At the ωB97M-V//ωB97X-D3(BJ) level, SbCl2(SH) → SbCl2 + SH (gas phase) (remark: not checked against measurements) shows a bond dissociation energy at 0 K of 2.55 eV.
At the B2GP-PLYP-D3(BJ)//ωB97X-D3(BJ) level, the gas-phase dissociation ZrCl2Br → ZrCl2 + Br (remark: not checked against measurements) shows a bond dissociation energy at 0 K of 4.66 eV.
According to CCSD(T)//ωB97X-D3(BJ), the gas-phase dissociation EtSH → CH3CH2S + H (parent molecule: ethanethiol) (remark: not checked against measurements) has a bond dissociation energy at 0 K of 3.67 eV.
At the ωB97M-V//ωB97X-D3(BJ) level, the gas-phase dissociation Ga(C5Me5)Me2 → Ga(C5Me5)Me + CH3 (remark: not checked against measurements) shows a bond dissociation energy at 0 K of 3.03 eV.
At the CCSD(T)//ωB97X-D3(BJ) level, the reaction Zn(OH)(g) → Zn(g) + OH(g) (remark: not checked against measurements) shows a bond dissociation energy at 0 K of 1.84 eV.
At the PBE0-D3(BJ)//ωB97X-D3(BJ) level, the gas-phase dissociation C2F3Br → CF2CBr + F (parent molecule: bromotrifluoroethylene) (remark: not checked against measurements) shows a bond dissociation energy at 0 K of 4.91 eV.
At the ωB97M-V//ωB97X-D3(BJ) level, the gas-phase dissociation TaCl4(OtBu) → TaCl3(OtBu) + Cl (remark: not checked against measurements) shows a bond dissociation energy at 0 K of 3.86 eV.
At the ωB97M-V//ωB97X-D3(BJ) level, the AlCl + H channel of gas-phase AlHCl dissociation (remark: not checked against measurements) shows a bond dissociation energy at 0 K of 1.34 eV.
At the r²SCAN-D4//ωB97X-D3(BJ) level, the gas-phase dissociation c-Si5H10 → H9Si5 (SMILES [SiH]1[SiH2][SiH2][SiH2][SiH2]1) + H (parent molecule: cyclopentasilane) (remark: not checked against measurements) shows a bond dissociation energy at 0 K of 3.46 eV.
At the PBE0-D3(BJ)//ωB97X-D3(BJ) level, MoCl(CO)5 → MoCl(CO)4 + CO (gas phase) (remark: not checked against measurements) shows a bond dissociation energy at 0 K of 1.20 eV.
At the PBE0-D3(BJ)//ωB97X-D3(BJ) level, the gas-phase dissociation TeH(NHMe) → Te(NHMe) + H (remark: not checked against measurements) shows a bond dissociation energy at 0 K of 2.46 eV.
According to ωB97M-V//ωB97X-D3(BJ), the MoSF + F channel of gas-phase MoSF2 dissociation (remark: not checked against measurements) has a bond dissociation energy at 0 K of 5.32 eV.
At the PBE0-D3(BJ)//ωB97X-D3(BJ) level, the gas-phase dissociation YH(NHMe)2 → Y(NHMe)2 + H (remark: not checked against measurements) shows a bond dissociation energy at 0 K of 2.89 eV.
According to r²SCAN-D4//ωB97X-D3(BJ), the gas-phase dissociation InMe3(NHMe2) → InMe2(NHMe2) + CH3 (remark: not checked against measurements) has a bond dissociation energy at 0 K of 2.55 eV.
At the CCSD(T)//ωB97X-D3(BJ) level, the CClBr + H channel of gas-phase CHClBr dissociation (remark: not checked against measurements) shows a bond dissociation energy at 0 K of 3.63 eV.
According to ωB97M-V//ωB97X-D3(BJ), the ReF5 + F channel of gas-phase ReF6 dissociation (remark: not checked against measurements) has a bond dissociation energy at 0 K of 3.83 eV.
According to B2GP-PLYP-D3(BJ)//ωB97X-D3(BJ), the gas-phase dissociation MgHEt → MgEt + H (remark: not checked against measurements) has a bond dissociation energy at 0 K of 2.81 eV.
According to r²SCAN-D4//ωB97X-D3(BJ), the gas-phase dissociation RuCpMe(CO) → RuMe(CO) + Cp (remark: not checked against measurements) has a bond dissociation energy at 0 K of 3.63 eV.
According to PBE0-D3(BJ)//ωB97X-D3(BJ), the gas-phase dissociation Sn(OtBu)4 → Sn(OtBu)3 + OtBu (remark: not checked against measurements) has a bond dissociation energy at 0 K of 3.15 eV.
According to r²SCAN-D4//ωB97X-D3(BJ), the SiF2I + H channel of gas-phase SiHF2I dissociation (remark: not checked against measurements) has a bond dissociation energy at 0 K of 3.75 eV.
According to r²SCAN-D4//ωB97X-D3(BJ), the gas-phase dissociation RhCp(C2H4)2 → RhCp(C2H4) + C2H4 (remark: not checked against measurements) has a bond dissociation energy at 0 K of 1.83 eV.
At the ωB97M-V//ωB97X-D3(BJ) level, IrF(CO) → IrF + CO (gas phase) (remark: not checked against measurements; includes a large, rough spin-orbit shift) shows a bond dissociation energy at 0 K of 2.55 eV.
According to r²SCAN-D4//ωB97X-D3(BJ), the gas-phase dissociation TaF4(OtBu) → TaF3(OtBu) + F (remark: not checked against measurements) has a bond dissociation energy at 0 K of 6.16 eV.
At the ωB97M-V//ωB97X-D3(BJ) level, the C2F5 + Br channel of gas-phase C2F5Br dissociation (parent molecule: bromopentafluoroethane) (remark: not checked against measurements) shows a bond dissociation energy at 0 K of 2.89 eV.